DFT results

When Cl hopping between interstitial positions in Ti$_{2}$AlN in P6$_{3}$/mmc, hexagonal is calculated with r2SCAN+rVV10 on rescaled r2SCAN geometries (remark: not checked against measurements), the migration barrier for diffusion within the (001) plane (without zero-point energy) is 1.49 eV and the migration barrier for diffusion within the (001) plane (with zero-point energy from r2SCAN) is 1.47 eV.